First-principles data

Calculations on the (11-20) surface of FeGaF6 (iron gallium fluoride) (R-3) (2 F termination above F) with r2SCAN+U yield an energy of occupied surface states above the valence band maximum of 1.16 eV and a tensile surface stress τ averaged over in-plane directions of -0.2 N/m.
With r2SCAN, we obtain for the (10-11) surface of intermetallic BaAg2 (P6/mmm) (Ag termination above Ba) a surface energy σ of 0.52 J/m^2.
With r2SCAN, we obtain for the (10-14) surface of RbYO2 (R-3m) (ending in O over RbY) an energy of occupied surface states above the valence band maximum of 0.25 eV and a tensile surface stress τ averaged over in-plane directions of 1.1 N/m.
Calculations on Al on Zn's site in La2ZnPdO6 (P21/c) with DD-RSH-CAM (remark: further charges may be stable) yield a transition level ε(0/+) measured from the VBM of 2.45 eV and a transition level ε(0/+) measured down from the CBM of 1.22 eV.
With r2SCAN, we obtain for the (100) surface of intermetallic YPdPt2 (P4/mmm) (YPt termination above PdPt and, on the other side, PdPt termination above YPt) an average surface formation energy of 1.79 J/m^2 and a directionally averaged mean tensile surface stress f of 1.9 N/m.
With r2SCAN+rVV10, we obtain for the (11-1) surface of Al2Ag2Te3S (C2) (AlTe termination above Te, from the bulk band edges) an electron affinity χ of 3.80 eV.
Calculations on the (130) surface of BaCaMnTe3 (Cmcm) (ending in Mn over Ba, from the bulk band edges) with r2SCAN+rVV10 yield an electron affinity χ of 2.91 eV.
Calculations on In2Se5 (indium selenide) (Cc) with r2SCAN+rVV10 yield a layer exfoliation energy of 21.2 meV/Å², a per-atom exfoliation energy of 96 meV atom⁻¹, an ionisation energy I of the free-standing layer of 5.58 eV and an electron affinity of an isolated layer of 3.66 eV.
Calculations on the (001) surface of Ag2F5 (silver fluoride) (P-1) (F termination above F and F and, on the other side, F termination above F and 2 Ag) with r2SCAN yield an average surface formation energy of 0.52 J/m^2 and a directionally averaged mean tensile surface stress f of 0.6 N/m.
Calculations on the (001) surface of C6H8Cl2O4Pb2 (P2_1/c) (Cl (out of HOCl) termination above PbH (out of PbHCO), a half layer of H, HCl (out of HOCl), O (out of HOCl), a half layer of H, CO (out of PbHCO), C, C, C, C, PbHCO, 2 H, HOCl, HO (out of HOCl) and 2 H, from the bulk band edges) with r2SCAN+rVV10 yield an electron affinity χ of 3.20 eV.
With r2SCAN+rVV10, we obtain for the neutral antimony vacancy (V_Sb) in Al4Sb3As (P-43m) (under antimony-rich conditions) an E_f of 3.93 eV.
Calculations on the gallium vacancy neighboring a zinc-on-gallium antisite defect (V_Ga–Zn_Ga) in InGaZnO4 (indium gallium zinc oxide) (P2/m) (compositionally ordered alloy) with HSE06 (remark: the host may rearrange around Zn_Ga–v_Ga(-1); the host may rearrange around v_Ga(0); v_Ga can rearrange into a lower defect) yield an E_bind (> 0 is attractive) for Zn_Ga (q = -1) + V_Ga (q = 0) → (Zn_Ga-V_Ga) (q = -1) of 0.19 eV.
With r2SCAN+rVV10 with HSE06 band edges, we obtain for Pb on Tl's site in Tl2SiS3 (P-1) (site 2i at 0.31 0.26 0.61, in the growth that favours it most) a formation energy in the +1 charge state with the Fermi level at the valence band maximum of -1.08 eV, a formation energy in the 0 charge state with the Fermi level at the valence band maximum of 1.10 eV and a formation energy in the -1 charge state with the Fermi level at the valence band maximum of 3.42 eV.
With HSE06, we obtain for sulfur at the phosphorus position (S_P) in SrP3 (strontium phosphide) (C2/m) (8j, frac. coords. 0.15 0.25 0.99) (remark: further charges may be stable) a transition level ε(−/+) measured from the VBM of 0.62 eV and a transition level ε(−/+) measured down from the CBM of 0.35 eV.
Calculations on intermetallic TiMn2Pt (P4/mmm) with r2SCAN yield a magnitude of ms(Ti) with SOC of 1.10 Bohr magnetons, a magnitude of ms(Mn) with SOC of 3.56 Bohr magnetons and a spin contribution to the total magnetic moment with SOC of 5.84 μB per formula unit.
With HSE06, we obtain for the (001) surface of V9S8 (vanadium sulfide) (P1) (V2S2 termination above 2 S, from the bulk band edges) an electron affinity χ of 3.94 eV.